Ru occupying an interfacial Si site in the coincidence-matched Si-terminated CoSi$_2$(111)/Ta-terminated WC-type TaN(0001) heterostructure, interfacial solute density of one atom per 0.86 nm², 7:12 surface cells in coincidence at 10.9°, TaN side strained by -2.2% and -2.2% by RPBE (remark: the same calculation in r2SCAN missed its lab check; an idealized interface, with no sites tried inside the TaN; may depend strongly on the coverage; the conductor would break within itself first) => change in Griffith work of interfacial separation per solute atom (Rice-Wang, negative if embrittling), solute on the CoSi$_2$ fracture surface 0.26 eV
substitutional Mn on an Si site at the coincidence interface between tetragonal MoSi$_2$(110) and Si-terminated cubic 3C-SiC(111), interfacial solute density of one atom per 0.71 nm², 4:9 surface cells in coincidence at 0.1°, SiC side strained by -2% and -2.3% by DFT-r2SCAN (remark: this method missed its lab check; an idealized interface, with no sites tried inside the SiC) => change in Griffith work of interfacial separation per solute atom (Rice-Wang, negative if embrittling), solute on the MoSi$_2$ fracture surface -0.32 eV, ΔW$_{sep}$ (solute on the MoSi$_2$ fracture surface) -0.07 J m-2
Mo substituting for Ti at the (113) twin boundary in C54 TiSi2, one solute atom per 0.72 nm², with a the shortest axis and c the longest by DFT-PBEsol (remark: not checked against measurements; the fracture surfaces are metastable) => Δ(2γ_int) per solute atom in the Rice-Wang model, solute in the as-cleaved position (negative = embrittling) 0.37 eV
Cl at the Ru/Ti coincidence interface (Ru(0001) ∥ Ti(0001)), one solute per 1.01 nm² of interface, lattice-matched at 16:13 surface cells with a 13.9° twist, mismatch strain of 2.2% and 2.2% taken up by Ti by DFT-r2SCAN (remark: this method missed its lab check; an idealized interface, with no sites tried inside the Ti; a lower structure may exist; a lower, rearranged form isn't counted; the conductor would break within itself first) => Rice-Wang strengthening energy per solute atom (positive = strengthening, negative = embrittling), solute remaining on the Ru surface -4.54 eV, solute-induced change in work of separation, with the solute on the Ru side after fracture -0.72 J m-2